Co4Al3Ge (Pmmm) by WC => magnetic moment per atom 0.17 μB/atom
rhombohedral LiFeHfZrO6 (R3, no. 146) by r2SCAN+rVV10 => calculated band-gap energy 2.01 eV
rhombohedral Cs3K2AuP2 (R-3m, no. 166) by PET-OMat-S (machine-learned potential) => formation energy from the elements -0.34 eV/atom
trigonal Zr3Si5C6Ge2 (P3m1, no. 156) by r2SCAN+rVV10 => DOS within ~0.4 eV of EF 0.210 states/eV per atom
tetragonal Y5LiIn4 (P4/mmm, no. 123), at 3 GPa by DFT (PBEsol) => DOS within ~0.2 eV of EF 0.654 states/eV per atom
tetragonal bismuth oxybromide (P4/nmm, no. 129), -3% biaxial strain in the (001) plane by MN15 => calculated smallest direct gap 5.368 eV, median energy of optical transitions 8.451 eV; vs expt.: unstrained BiOBr (P4/nmm): smallest direct gap 3.0 eV (293 K, optical absorption)
orthorhombic Hf3PO (Cmcm, no. 63) by DFT (PBEsol) => elastic Debye temperature θD 349.1 K
tetragonal Tl2CuAuI6 (I4/mmm, no. 139) by PET-OMAD-S (machine-learned potential) => lowest optical-branch frequency at the BZ center (negative for an imaginary mode) -36.41 cm^-1